Computed values

harmonic transition-state theory on r2SCAN+rVV10//rev-vdW-DF2 predicts that the reaction HF* → F* + H* on Si-terminated PtSi(011) (axes b < a < c) precovered with 5.7 F per nm² (1.58 nm² cell) (remark: the same calculation in rev-vdW-DF2 missed its lab check on clean surfaces' barriers; the surface itself rearranges; the layer rearranges into a lower form than its reference; counts from the reactant's rearranged layer; the top may be too high, as its layer is in a higher form than the reactant's) has a log10 of the forward rate constant in s⁻¹ at 200 °C of -0.4, a log10 of the forward rate constant in s⁻¹ at 300 °C of 1.7 and a log10 of the forward rate constant in s⁻¹ at 400 °C of 3.2.
harmonic transition-state theory on r2SCAN+rVV10//rev-vdW-DF2 gives the reaction Cu(hfac)* → Cu(CF3C(O)CC(CF3)O)* + H* on Al/Cu-terminated θ-CuAl2(101) (hfac: hexafluoroacetylacetonate) (remark: the same calculation in rev-vdW-DF2 missed its lab check on barriers; the barrier may be too low, as DFT didn't follow the whole path) a log10 of the forward rate constant in s⁻¹ at 200 °C of -4.9, a log10 of the forward rate constant in s⁻¹ at 300 °C of -1.7, a log10 of the forward rate constant in s⁻¹ at 400 °C of 0.7 and a lg(k_rev/s⁻¹) at 300 °C, site-normalised, unit coverages of 0.8.
harmonic transition-state theory on optB88-vdW//rev-vdW-DF2 predicts that the reaction Rh(acac)(cod)* → Rh(CH3C(O)CHC(CH2)O)(cod)* + H* on Rh(111) precovered with 5.7 CO per nm² (1.57 nm² cell, acac: acetylacetonate, cod: 1,5-cyclooctadiene) (remark: the same calculation in rev-vdW-DF2 missed its lab check on clean surfaces' barriers; may be too fast, as any rise to the separated fragments isn't counted) has a log10 of the forward rate constant in s⁻¹ at 200 °C of 8.0, a log10 of the forward rate constant in s⁻¹ at 300 °C of 8.9 and a log10 of the forward rate constant in s⁻¹ at 400 °C of 9.5.
harmonic transition-state theory on r2SCAN+rVV10//rev-vdW-DF2 gives the reaction Al(CH3CH(CH2)CH3)3Cl* + NiCl* → Al(CH3CH(CH2)CH3)2Cl* + Ni(CH3CH(CH2)CH3)Cl* on Al-terminated Ni2Al3(10-11) (remark: the same calculation in rev-vdW-DF2 missed its lab check on barriers; the saddle is only one stage's, and another may be higher; DFT didn't follow the whole path; the saddle is mainly another motion than the bond's breaking) a log10 k_fwd (s⁻¹ per site, unit coverages) at 200 °C of 5.1, a log10 k_fwd (s⁻¹ per site, unit coverages) at 300 °C of 6.4, a log10 k_fwd (s⁻¹ per site, unit coverages) at 400 °C of 7.3 and a lg(k_rev/s⁻¹) at 300 °C, site-normalised, unit coverages of -0.1.